Computed values

Compound  Symmetry  System  Theory  Remark  Result
cubic Ag3HfS4  P-43m  Hf-site vanadium, substitution level 1/4  r2SCAN  -  lattice parameter a 6.073 Å; average nearest-neighbor distance at the 4-coordinate dopant site 2.212 Å; relative change in volume per atom -1.728 %
TaMoS4  R3m  -  vdW-DF-C09  -  density of electronic states g(E) within roughly 0.4 eV on either side of the Fermi level 0.347 states/eV per atom
CrFe4Ir  F-43m  neutral O interstitial, 24-atom cell  PBEsol  doubtful: a label or description may not fit the structure that was computed  max. displacement of host atoms 0.763 Å
zinc-blende BePo  F-43m  neutral H interstitial, 32-atom cell  HSE06  -  theoretical maximum bandgap in the neighbourhood of the Fermi energy 1.448 eV; theoretical occupied-unoccupied gap 1.448 eV; M_tot per cell 1 μB; largest single-site spin moment (m_max) 0.583 μB